Calculations on monoclinic La2N2S in C2/c, monoclinic with DFT-r2SCAN yield an optical dielectric constant calculated with r2SCAN of 8.39.